Computed values

At the mBEEF level, Al7Ag (space group Fm-3m) shows a N(E) within ~0.4 eV of EF of 0.331 states/eV per atom.
According to BEEF-vdW, the point defect Sb_Te (next to 2 Pt and 1 Sn) in PtSnS2Te2 (space group Imm2) (substitution level 1/8) has a N(E) within ~0.4 eV of EF of 0.260 states/eV per atom.
According to TM, the point defect F_P in MoP (space group P-6m2) (12.5% F doping) has a N(E) within ~0.4 eV of EF of 0.450 states/eV per atom.
At the r²SCAN level, the point defect C_i⁰ in hcp Cd (space group P6_3/mmc) (36-site supercell) shows a N(E) within ~0.4 eV of EF of 0.301 states/eV per atom.
At the GGA-PBEsol level, Cu2AuPd2 (space group Cmcm) shows a N(E) within ~0.4 eV of EF of 0.630 states/eV per atom, a polycrystalline shear modulus in the Voigt-Reuss-Hill approximation of 45.20 GPa, a Young's modulus (Voigt–Reuss–Hill average) of 125.3 GPa, a highest zone-center phonon frequency of the computed cell of 232.6 cm^-1, an isotropic Poisson ratio (VRH) of 0.387 and a longitudinal sound velocity vl (polycrystalline) of 4.344 km s⁻¹.
According to HSE, the point defect In_W (12-fold site) in W (space group Pm-3n) (substitution level 1/32) has a N(E) within ~0.4 eV of EF of 0.380 states/eV per atom.
At the GGA-PBEsol level, MoWPt4Ni3 (space group Cm) shows a N(E) within ~0.4 eV of EF of 0.639 states/eV per atom and an energy of mixing ΔE_mix (reference states: W2Pt4Ni3 and Mo2Pt4Ni3, both in space group C2/m) of -0.308 meV atom⁻¹.
According to HSE12s+SOC, ordered Mg0.5Zn2.5Au (space group C2/m) has a N(E) within ~0.4 eV of EF of 0.238 states/eV per atom.
At the r²SCAN level, the point defect V_S⁰ (next to 1 Sn and 2 Ta) in a sheet of TaSn2TiS8 (36-site supercell) shows a N(E) within ~0.4 eV of EF of 0.270 states/eV per atom.
At the LDA level, the point defect S_C in Ti2Hf2CN3 (space group P4/mmm) (substitution level 1/4) shows a N(E) within ~0.4 eV of EF of 0.392 states/eV per atom.
According to GGA-PBEsol, the point defect V_Sr⁰ in NiRh4Sr2Sb3 (space group P-4m2) (30-site supercell) has a N(E) within ~0.4 eV of EF of 0.777 states/eV per atom, a spin polarization near the Fermi level of -7.07 % and a maximum atom-resolved spin moment of 0.435 μB.
According to optB88-vdW, Pd6Sc3In2Y (space group Immm) has a N(E) within ~0.4 eV of EF of 0.581 states/eV per atom.
At the LDA level, Cu substituting for Mn (site 2 of 4) in Nb3WMn8 (space group P3m1) (1 in 24) shows a N(E) within ~0.4 eV of EF of 1.333 states/eV per atom.
According to LDA+U, the point defect Ge_Si in Mn2HoSi2 (space group I4/mmm) (25% Ge doping) has a N(E) within ~0.4 eV of EF of 0.705 states/eV per atom, a spin polarization near the Fermi level of -1.56 %, a net spin magnetic moment per cell of 14.35 μB and a maximum atom-resolved spin moment of 3.938 μB.
At the HSE06+D3(BJ) level, the point defect H_i⁰ in WTaS3Se (space group Pm) (24-site supercell) shows a N(E) within ~0.4 eV of EF of 0.253 states/eV per atom.
At the LDA level, Cu2Ni5Ti (space group I4/mmm) shows a N(E) within ~0.4 eV of EF of 0.860 states/eV per atom.